DFT results

When an O atom (bonded to 1 In, 1 Ga and 1 Zn; 2.66 Å from the defect) at an O vacancy (charge +2; the missing O was bonded to 2 Ga and 1 Zn; nearest metals Ga at 1.8 Å, Zn at 2.0 Å, Ga at 2.1 Å, Ga at 3.3 Å and Ga at 3.7 Å) in amorphous InGaZnO4 of low density (5.53 g/cm³) is calculated with HSE06 on r²SCAN geometries (remark: such values missed their lab check; a learned potential made the glass), the oxygen-17 quadrupolar coupling C_Q is -4.89 MHz.